orthorhombic PdTe2 in Pnnm, no. 58 by r2SCAN+rVV10 => Pd 4d partial density of states at the Fermi level per eV per Pd atom 0.39, Te 5s partial density of states at the Fermi level per eV per Te atom 0.030, Te 5p partial density of states at the Fermi level per eV per Te atom 0.46
ZnTiTeO6 in P-31c by r2SCAN => mean Bader charge on zinc atoms 1.46 e, mean Bader charge on titanium atoms 2.35 e, mean Bader charge on tellurium atoms 3.44 e, mean Bader charge on oxygen atoms -1.21 e
tetragonal Ba4P2Se in I41/amd, no. 141 by r2SCAN + spin-orbit coupling => SOC-induced valence-band spin splitting 0.00 meV, linear spin-splitting coefficient for holes 0.00 eV Å, CB spin splitting 0.00 meV, conduction band spin splitting parameter α_c 0.00 eV Å
tetragonal Y4Ru3Ag in P4/mmm, no. 123 by r2SCAN => ε_2 at 0.5 eV excluding the intraband (Drude) term 72, ε_2 at 0.75 eV excluding the intraband (Drude) term 41, ε_2 at 1 eV excluding the intraband (Drude) term 29, ε_2 at 1.25 eV excluding the intraband (Drude) term 25, ε_2 at 1.5 eV excluding the intraband (Drude) term 21, ε_2 at 2 eV excluding the intraband (Drude) term 14
MgPd2Au8 in Immm by r2SCAN => mean Bader charge on magnesium atoms 1.66 e, mean Bader charge on palladium atoms 0.06 e, mean Bader charge on gold atoms -0.22 e
tetragonal CaCoZnGa2 in P4/mmm, no. 123 by r2SCAN => saturation magnetization 0.13 T, degree of spin polarisation at the Fermi energy 74 %
tetragonal La6AuGa in I4/mmm, no. 139 by r2SCAN => mean Bader charge on lanthanum atoms 0.49 e, mean Bader charge on gold atoms -1.55 e, mean Bader charge on gallium atoms -1.38 e
cubic Ba2LuNpO6 in Fm-3m, no. 225 by r2SCAN+U => shortest Np–O bond length 2.14 Å, shortest Lu–O bond length 2.19 Å, shortest Ba–O bond length 3.06 Å
cubic ScTaFe4 in F-43m, no. 216 by HSE06 => theoretical band gap 0.00 eV
orthorhombic Sr2F5 in Ibam, no. 72 by r2SCAN => mean Bader atomic volume of strontium 15.5 Å^3, mean Bader atomic volume of fluorine 13.4 Å^3
hexagonal SrNiO3 by r2SCAN+U => size of the Ni NMR quadrupolar coupling C_Q 5.68 MHz, highest zero-field quadrupole resonance frequency of the Ni nuclei 2.84 MHz, electric field gradient V_zz at O -13.0 ×10²¹ V/m², EFG asymmetry parameter η at the O site 0.06, size of the O NMR quadrupolar coupling C_Q 8.06 MHz, highest zero-field quadrupole resonance frequency of the O nuclei 2.42 MHz
orthorhombic Mo2RhPt in Pmm2, no. 25 by r2SCAN => mean Bader atomic volume of molybdenum 13.2 Å^3, mean Bader atomic volume of rhodium 15.4 Å^3, mean Bader atomic volume of platinum 17.3 Å^3